First-principles data

Calculations on the (102) face of Ba₂LaCu₂TaO₈ (#123) (terminated by a half layer of LaO, with O beneath) with DFT (r2SCAN) yield an outward shift δz of outer O atoms with respect to mid-slab of -0.23 angstrom and an outward shift δz of outer La atoms with respect to mid-slab of -0.23 angstrom.
With DFT (r2SCAN), we obtain for the (110) face of chalcopyrite MgGeP₂ (P-terminated, with MgGe beneath) an outward shift δz of outer P atoms with respect to mid-slab of 0.25 angstrom.
Calculations on the (001) face of Ca₄GeN₄ (#14) (Ca-terminated, with N beneath) with DFT (r2SCAN) yield an outward shift δz of outer Ca atoms with respect to mid-slab of -0.21 angstrom.
With DFT (r2SCAN), we obtain for the (111) face of CaF2-type CoSi₂ (Si-terminated, with Co beneath) an outward shift δz of outer Si atoms with respect to mid-slab of -0.11 angstrom.
With DFT (r2SCAN), we obtain for the (101̄0) face of Sc₂Fe₃Si (#194) (Sc₂Fe-terminated, with 2 Fe beneath) an outward shift δz of outer Sc atoms with respect to mid-slab of 0.05 angstrom and an outward shift δz of outer Fe atoms with respect to mid-slab of -0.10 angstrom.
With DFT (r2SCAN), we obtain for the (112) face of TbRhIn₅ (#123) (terminated by 2 In, with TbRhIn beneath) an outward shift δz of outer In atoms with respect to mid-slab of 0.15 angstrom.
With DFT (r2SCAN), we obtain for the (010) face of KDy(SO₄)₂·H₂O (#14) (OH-terminated, with OH and O beneath) an outward shift δz of outer O atoms with respect to mid-slab of -0.34 angstrom and an outward shift δz of outer H atoms with respect to mid-slab of 0.10 angstrom.
Calculations on the (100) face of DyPt₂Ge₂ (#129) (DyPt₂Ge₂-terminated, with DyPt₂Ge₂ beneath) with DFT (r2SCAN) yield an outward shift δz of outer Dy atoms with respect to mid-slab of -0.37 angstrom.
Calculations on the (101̄) face of Sr₂ZnBiN (#11) (Bi-terminated, with Sr beneath) with r²SCAN+rVV10 yield an outward shift δz of outer Bi atoms with respect to mid-slab of -0.02 angstrom.
Calculations on the (001) face of K₂S₂O₈ (#2) (O-terminated, with O and K beneath) with DFT (r2SCAN) yield an outward shift δz of outer O atoms with respect to mid-slab of -0.03 angstrom.
Calculations on the (100) face of As₂S₅ (#43) (AsS-terminated, with S beneath) with r²SCAN+rVV10 yield an outward shift δz of outer S atoms with respect to mid-slab of -0.29 angstrom and an outward shift δz of outer As atoms with respect to mid-slab of -0.32 angstrom.
Calculations on the (110) face of YFe₄Al₈ (#139) (terminated by a half layer of Fe, with 2 Al beneath) with DFT (r2SCAN) yield an outward shift δz of outer Fe atoms with respect to mid-slab of -0.15 angstrom.
Calculations on the (111) face of IrO₂ (#205) (terminated by 3 O, with O beneath) with DFT (r2SCAN) yield an outward shift δz of outer O atoms with respect to mid-slab of -0.05 angstrom.
With DFT (r2SCAN), we obtain for the (001) face of ZrFeP (#62) (Fe-terminated, with P beneath) an outward shift δz of outer Fe atoms with respect to mid-slab of -0.11 angstrom.
Calculations on the (101̄0) face of BiFeIrO₆ (#163) (terminated by BiO₂ (out of BiIrO₄), with IrO₂ (out of BiIrO₄) and 2 O beneath) with DFT (r2SCAN) yield an outward shift δz of outer O atoms with respect to mid-slab of -0.27 angstrom and an outward shift δz of outer Bi atoms with respect to mid-slab of -0.01 angstrom.
Calculations on the (1-12) surface of Ge4Se3S (P-1) (ending in SeS over 2 Se and 4 Ge) with r²SCAN+rVV10 yield an outward shift δz of outer S atoms with respect to mid-slab of -0.10 angstrom and an outward shift δz of outer Se atoms with respect to mid-slab of 0.06 angstrom.
Calculations on the (010) face of Ge₅Te₆ (#12) (terminated by a half layer of GeTe₂, with Ge beneath) with r²SCAN+rVV10 yield an outward shift δz of outer Ge atoms with respect to mid-slab of -0.58 angstrom and an outward shift δz of outer Te atoms with respect to mid-slab of 0.52 angstrom.
Calculations on the (101̄4) face of NaNbS₂ (#194) (S-terminated, with S beneath) with DFT (r2SCAN) yield an outward shift δz of outer S atoms with respect to mid-slab of -0.04 angstrom.
Calculations on the (001) face of DyTaO₄ (#13) (O-terminated, with O and DyTa beneath) with DFT (r2SCAN) yield an outward shift δz of outer O atoms with respect to mid-slab of -0.19 angstrom.
Calculations on the (100) face of B19 TiAu martensite (TiAu-terminated, with TiAu beneath) with DFT (r2SCAN) yield an outward shift δz of outer Ti atoms with respect to mid-slab of -0.09 angstrom and an outward shift δz of outer Au atoms with respect to mid-slab of 0.02 angstrom.
Calculations on the (210) face of pyrite-type MnTe₂ (#205) (terminated by a half layer of Mn, with Te beneath) with r²SCAN+rVV10 yield an outward shift δz of outer Mn atoms with respect to mid-slab of -1.83 angstrom.
Calculations on the (302̄) face of Tl₂PbGeS₄ (#14) (TlPbGeS₃-terminated, with TlS beneath) with r²SCAN+rVV10 yield an outward shift δz of outer Pb atoms with respect to mid-slab of 0.08 angstrom, an outward shift δz of outer Tl atoms with respect to mid-slab of 0.01 angstrom and an outward shift δz of outer Ge atoms with respect to mid-slab of -0.49 angstrom.
With DFT (r2SCAN), we obtain for the (101̄1) face of DyZn₅ (#191) (terminated by a half layer of Zn, with Zn and DyZn₂ beneath) an outward shift δz of outer Zn atoms with respect to mid-slab of -0.14 angstrom.
With r²SCAN+U+rVV10, we obtain for the (103) face of Ca₃Fe₂O₅Cl₂ (#139) (terminated by a half layer of Ca, with Cl beneath) an outward shift δz of outer Ca atoms with respect to mid-slab of -0.57 angstrom.
Calculations on the (310) face of FeNi₂ (#12) (FeNi₂-terminated, with FeNi₂ beneath) with DFT (r2SCAN) yield an outward shift δz of outer Fe atoms with respect to mid-slab of -0.01 angstrom and an outward shift δz of outer Ni atoms with respect to mid-slab of -0.06 angstrom.
Calculations on the (010) face of Li₂FeBr₄ (#65) (terminated by a half layer of FeBr₂, with Br beneath) with r²SCAN+U yield an outward shift δz of outer Fe atoms with respect to mid-slab of -0.22 angstrom and an outward shift δz of outer Br atoms with respect to mid-slab of 0.07 angstrom.
With DFT (r2SCAN), we obtain for the (100) surface of Ti2NbP (Cmcm) (ending in Ti2NbP over Ti2NbP) an outward shift δz of outer Ti atoms with respect to mid-slab of -0.01 angstrom, an outward shift δz of outer P atoms with respect to mid-slab of 0.09 angstrom and an outward shift δz of outer Nb atoms with respect to mid-slab of -0.25 angstrom.
Calculations on the (001) surface of NaH3Se2O6 (P21/c) (ending in O over HSe) with DFT (r2SCAN) yield an outward shift δz of outer O atoms with respect to mid-slab of -0.62 angstrom.
Calculations on the (110) face of Rb₂PtI₆ (#225) (terminated by 2 I, with Rb₂PtI₂ beneath) with r²SCAN+rVV10 yield an outward shift δz of outer I atoms with respect to mid-slab of -0.06 angstrom.
With DFT (r2SCAN), we obtain for the (010) face of YTaO₄ (#14) (O-terminated, with O and YTa beneath) an outward shift δz of outer O atoms with respect to mid-slab of -0.11 angstrom.
With r²SCAN+U, we obtain for the (110) surface of ZnMn2F6 (P42/mnm) (ending in 3 F over Zn2Mn4F6) an outward shift δz of outer F atoms with respect to mid-slab of -0.04 angstrom.
Calculations on the (100) face of Cs₂NaMnF₆ (#12) (Cs-terminated, with F and Cs beneath) with r²SCAN+U yield an outward shift δz of outer Cs atoms with respect to mid-slab of -0.19 angstrom.